With r2SCAN+rVV10 on rev-vdW-DF2 geometries, we obtain for an ordered monolayer of the aminosilane C6H17NSi (O-H* + R-SiMe2(NMe2) → O-SiMe2R* + HNMe2, R = ethyl) on OH-terminated α-Al2O3(0001) with a bridging OH density of 15.3 nm⁻² (remark: not checked against measurements; a small difference, which magnifies errors) a reaction energy ΔEr per molecule inserted into the monolayer (from 2.04 to 2.56 molecules/nm², negative if downhill) of -0.7 eV and a reaction energy ΔEr per molecule inserted into the monolayer (from 2.56 to 3.41 molecules/nm², negative if downhill) of 2.4 eV.
Calculations on an inhibitor layer of 3-hexyne (bound by hexyne → C6H9* + ½ H2) on bare Cu(111) (1.48 nm² cell) with RPBE//r2SCAN+rVV10 (remark: r2SCAN+rVV10 missed its lab check on layers' densities and losses) yield a reaction energy per newly adsorbed molecule as the surface density rises from 0 to 0.7 molecules/nm² of 0.91 eV, a reaction energy per newly adsorbed molecule as the surface density rises from 0.7 to 1.3 molecules/nm² of 1.15 eV, a reaction energy per newly adsorbed molecule as the surface density rises from 1.3 to 2 molecules/nm² of 1.15 eV, a reaction energy per newly adsorbed molecule as the surface density rises from 2 to 2.7 molecules/nm² of 1.93 eV and a reaction energy per newly adsorbed molecule as the surface density rises from 2.7 to 3.4 molecules/nm² of 2.33 eV.
Calculations on an inhibitor layer of 1,3-dimethylimidazol-2-ylidene (bound by IMe → C5H7N2* + ½ H2) on bare TiN(100) (1.78 nm² cell) with optB88-vdW//r2SCAN+rVV10 (remark: r2SCAN+rVV10 missed its lab check on layers' densities and losses) yield a reaction energy per newly adsorbed molecule as the surface density rises from 3.4 to 3.9 molecules/nm² of 0.00 eV.